[LDA on r2SCAN+rVV10 geometries] (001)-oriented polar orthorhombic ZrO2 (space group Pca2_1) between short-circuited (110)-oriented molybdenum electrodes, 8 cation planes thick, bcc Mo strained to fit the film, abrupt single-domain model, polarization counted from cubic fluorite, with 1/2 O added for each outermost cation at its top interface, polarized toward the top interface (remark: the same calculation in HSE06 missed its lab check): electron SBH at the interface on the tail side of the polarization vector = 1.13 eV, n-type SBH (polarization into the interface) = 1.11 eV, hole Schottky barrier height with polarization pointing away from the interface = 2.67 eV, hole barrier height for polarization directed toward the interface = 2.69 eV
[r2SCAN-D4//ωB97X-D3(BJ)] the gas-phase oxidative addition CoCl2 + CH3OH → CoH(CH3O)Cl2 (remark: the same calculation in ωB97M-V missed its lab check on transition metals' reaction enthalpies; a species has a lower, rearranged form; a species is a high-lying doublet, not what would really form): heat of reaction ΔH at 298 K = 108.8 kJ mol⁻¹